Computed values

compound  symmetry  system  theory  result
NbSe₂Br₂  P1̄  -  vdW-DF-cx  density 5.32 g/cm3; formation energy with respect to competing phases -14 meV atom⁻¹
CaZrHg6  Fm-3m  -  anisotropic Eliashberg theory in PBEsol  superconducting critical temperature Tc (anisotropic Migdal–Eliashberg) 1.9 K
SrLaCdH  P4/nmm  wavelength: 633, thickness: 10  r2SCAN, for the best-conducting or the mean polarisation  Epl of the lowest plasmon mode (best-conducting or average polarization) 8.16 eV
Pd₂TeSe  P6̄m2  -  DFT-PBEsol  ΔHf -0.33 eV per atom